| formula | space group | system | theory | result |
|---|---|---|---|---|
| V₄Ti₂N₅ | Cmmm, #65 | - | r2SCAN meta-GGA | formation energy per atom -1.44 eV per atom |
| Y₄SrO₆ | Cmcm, #63 | - | r2SCAN meta-GGA | bulk modulus K 135 GPa |
| InMg₃Te₄ | R3̄m, #166 | interstitial hydrogen atom | r2SCAN meta-GGA | ΔM_tot of the cell on adding one H atom 0.00 Bohr magnetons |
| AgSr8Sn7O24 | P-1 | - | a learned potential, on a structure that the potential relaxed and DFT didn't | MLIP-relaxed volume (no DFT relaxation) 12.98 A^3/atom; ΔEf with both energy and relaxation from an ML potential instead of DFT -2.401 eV per atom; machine-learned force field energy above the hull of competing phases (MLFF-optimised geometry, not optimised by DFT) 55 meV per atom |
| Ag₇Sr₄Se₈(022̄1) slab | P3m1, #156 | slab: large | r2SCAN meta-GGA | *COOH adsorption energy ΔE from r2SCAN -1.15 eV; *HCOO adsorption energy ΔE from r2SCAN -1.05 eV; r²SCAN relative adsorption energy ΔΔE_ads(COOH − HCOO) -0.1 eV |
| Al₅CuV₂ | P4/mmm, #123 | - | r2SCAN meta-GGA | formation energy per atom -0.22 eV per atom |
| CdCu₂Rh₂Mg₃Sb₄(112) slab | P4̄m2, #115 | - | r²SCAN+rVV10 | vacuum work function 4.29 eV |
| CuLiSb₂S₄ | Pm, #6 | - | r2SCAN meta-GGA | formation energy per atom -0.47 eV per atom |
| MoLaO₄ | C2/c, #15 | - | r²SCAN+U | surface oxygen vacancy formation energy 4.16 eV |
| Ag2UW2O10 | Pnma | - | HSE06 hybrid DFT | calculated bandgap energy 2.72 eV |
| MnRe₇B₁₆ | P6̄m2, #187 | - | r2SCAN meta-GGA | theoretical density 11.86 g/cc; formation energy with respect to competing phases 18 meV per atom; E_coh per atom 6.82 eV per atom; electronic density of states at the Fermi level N(EF) 0.21 per eV per atom |
| NbAlPb₂O₆ | Fm3̄m, #225 | - | r2SCAN meta-GGA | volume per atom 12.1 A^3/atom |
| Hf₂N₂S | P3̄m1, #164 | - | HSE06 with spin-orbit coupling | offset of the lowest direct bandgap above the fundamental bandgap (HSE06 hybrid functional with spin–orbit interaction) 1.24 eV; decrease in the HSE06 bandgap on including SOC 0.00 eV |
| CuAgSrGeS₄(001) slab | I4̄, #82 | - | r²SCAN+rVV10 | γ_surf 0.50 J m-2 |
| Ga₂InTi₃ | Pmma, #51 | - | r2SCAN meta-GGA | formation energy per atom -0.41 eV per atom |
| SiAs₄Se₈ | F4̄3m, #216 | - | derived from HSE06, and from the study of doping limits (r²SCAN+rVV10, against HSE06's band edges) | energy difference between the n-type and p-type doping limits 0.74 eV |
| Al₂MgSe₂S₂ | R3̄m, #166 | - | HSE06+D3 | calculated bandgap energy 3.27 eV |
| Nb₂TiBa₂Cs₂O₁₀ | Cmcm, #63 | - | r2SCAN meta-GGA | bulk modulus K 57 GPa |
| Ti2Si | Pnma | - | r2SCAN meta-GGA | volume per atom 15.8 A^3/atom |
| In₂Zn₁₆O₁₉ | Immm, #71 | - | r2SCAN meta-GGA | bulk modulus K 151 GPa |
| Hf₂GaNTe₂ | P3̄m1, #164 | - | r2SCAN meta-GGA | net spin moment 0.00 μ_B/atom |
| Al₃InTe₆ | P3₂, #145 | - | r²SCAN+rVV10 | net spin moment 0.00 μ_B/atom |
| KBaBi(BO3)2 | C2/m | - | r²SCAN+rVV10 | CB to CB+1 separation ΔE at the CBM k-point 0.77 eV; minimum splitting between the top two valence bands near the VBM 0.00 eV; effective hole mass mh* along the direction of smallest mass 0.60 m₀; maximum eigenvalue of the hole effective-mass tensor 14.55 m₀; depth of the highest opposite-spin valence state below the valence band maximum 0.00 eV; separation ΔE between the top valence band and the next lower band at the hole band edge 0.20 eV |
| LaLi₃As₂ | Pmn2₁, #31 | - | r2SCAN meta-GGA | volume per atom 20.5 A^3/atom |
| ZnSiAs₂ (zinc silicon arsenide) | P4̄2c, #112 | (103) surface plane | r2SCAN meta-GGA | γ_surf 0.85 J m-2 |
| CaMgMo6S8 | P1 | - | r²SCAN+rVV10 | formation energy per atom -1.08 eV per atom |
| AlNiCu₂ | I4/mmm, #139 | - | GGA-PBEsol | formation energy per atom -0.28 eV per atom |
| AlSi2C2N | Pmn21 | (010) surface | r2SCAN meta-GGA | valence band maximum below the vacuum level 4.47 eV |
| BaAu2O2 | I41/amd | (103) surface | r²SCAN+rVV10 | valence band maximum below the vacuum level 4.52 eV |
| Be2Te3O8 | C2/c | - | r2SCAN meta-GGA | volume per atom 14.8 A^3/atom |
| TcCuO₄ | I4̄, #82 | - | HSE06 hybrid DFT | calculated min. direct gap 1.99 eV; calculated band-gap energy (incl. SOC) 1.88 eV |
| Mg4Al6S13 | I-43m | - | r2SCAN meta-GGA | volume per atom 24.5 A^3/atom |